Computed values

| Formula | Symmetry | Case | Theory | Remark | Result |
|---|---|---|---|---|---|
| HfZrO$_{4}$ | Pc | lanthanum dopant on a zirconium site paired with the hydrogen interstitial, polar orthorhombic phase, Hf and Zr in alternate (001) planes, charge -1, spin 1/2, about C1 symmetry, nucleus: La with 8 O at 2.21 to 2.93 Å and 1 H at 2.94 Å, part of the defect, 4.03 Å from the atom with the most spin | DD-PBE0 on HSE06 geometries | hardly checked against measurements for such a metal; this charge is never the stable one; the isotropic part lacks core polarization | A$_{iso}$(¹³⁹La) -1.60 MHz; ¹³⁹La dipolar hyperfine term A$_{dip}$ (A∥ = A$_{iso}$ + 2A_dip) 0.16 MHz |
| isolated slab with 6 metal-atom layers built from bulk ferroelectric Pca21 ZrO$_{2}$ in the (010) orientation | - | polar axis c, with 1 × (O replaced by 2 Cl) on each face per 27 Å² cell | r2SCAN on r2SCAN+rVV10 geometries | not checked against measurements; the bare film is only metastable | formation energy of the Cl-substituted slab from the clean slab and HCl with loss of H$_{2}$O, per O replaced by 2 Cl (negative if favourable) -1.472 eV |
| near-interface Si dangling bond (three N neighbours) with an extra F, Si$_{3}$N$_{4}$ on polar-face Al$_{0.25}$Ga$_{0.75}$N | - | 5.1 Å into the amorphous Si3N4 from interface 2, the N face, (000-1), of Al0.25Ga0.75N against Si3N4 | HISS | one site in one model; the site was built around H, so may be tight; a lower structure may be missing; not checked against measurements | binding energy E$_{b}$ referenced to an isolated F atom, positive for a bound state, with the defect charge unchanged at 0 6.68 eV; binding energy with respect to free atomic fluorine (positive if favorable) for a Fermi level at the Al$_{0.25}$Ga$_{0.75}$N valence band edge 4.47 eV; F binding energy E$_{b}$ (free-atom reference, positive if bound, E$_{F}$ at Al$_{0.25}$Ga$_{0.75}$N midgap) 6.68 eV; energy gain on capture of a neutral F atom from vacuum (Fermi level at the Al$_{0.25}$Ga$_{0.75}$N conduction-band minimum, positive if exothermic) 5.84 eV |
| oxygen interstitial (O_i) in amorphous In-Zn oxide with In:Zn = 1:3 | - | - | HISS | a learned potential made the glass; not checked against measurements, and a related check on crystals missed | standard deviation of the ε(0/-2) transition level across defect sites 0.14 eV; standard deviation of ε(0/-2) − E$_{VBM}$ across sites 0.16 eV |
| Mo3Si | Pm-3n | Cr migration by the interstitial mechanism | PBEsol on r2SCAN geometries | not checked against measurements | E$_{m}$ (3D) 0.81 eV; dissolution energy of Cr at the rate-limiting saddle point (reference: bulk chromium) 6.64 eV |
| amorphous Ga-Zn-O with Ga:Zn = 1:5 | - | Zn atom (bonded to 3 O and 1 H; to 5 O without the defect; 1.68 Å from the defect) at an O vacancy holding two H (charge 0; as two H on metals; the missing O was bonded to 2 Ga and 1 Zn; nearest metals Ga at 1.8 Å, Zn at 2.0 Å, Ga at 2.8 Å, Zn at 3.2 Å and Zn at 3.3 Å) | HSE06 on r2SCAN geometries | such values missed their lab check; a learned potential made the glass; includes a lasting rearrangement of the glass; the sign means little, as η is near 1 | QCC C_Q for Zn-67 -14.5 MHz |
| bare InAs(110) | - | etch step *InCl2 + Cl2(g) → *InCl2-Cl + Cl (on 1 As) (Cl2 splitting its Cl-Cl bond; once the site has reacted with 2 Cl2), 1.57 nm² cell | r2SCAN+rVV10 | not checked against measurements; other bonds change too; the product isn't quite the equation's | ΔE from the separated reactants to the product -1.98 eV |
| CuAu-I ordered InGaAs$_{2}$ | P$\bar{4}$m2 | silicon dopant on a gallium site paired with a zinc dopant on a gallium site, In and Ga in alternate (001) planes (the real alloy is mostly random), charge 0, Cs symmetry, local vibrational mode: the highest of 3 | PBEsol at r2SCAN's lattice | - | harmonic frequency calculated in the 64-atom host supercell with one k-point 364 1/cm |